First-principles data

According to the RPA on formation and cohesion (on r2SCAN's orbitals), boron subphosphide [R3̄m] has an E_f (RPA) of -0.33 eV per atom and an E_coh (RPA) of 5.60 eV per atom. Experimentally, it has a formation enthalpy of -129.7 kJ/mol (298 K, from white phosphorus; uncertainty up to 25 kcal/mol; assumed Debye temperature used, vapour equilibrium).